Calculated properties

Ta2NbC2 (C2/c) by PET-OMat-S (machine-learned potential) -> shear modulus (VRH average) 125.7 GPa, E_Hill 319.2 GPa, ν (Hill average) 0.269, longitudinal acoustic velocity (polycrystalline average) 5.749 km/s, S-wave velocity of the polycrystalline material 3.231 km/s, Debye characteristic temperature from elastic data 452.9 K
CsLiAgCl2I (P21) by HSE06 -> theoretical E_gap 4.36 eV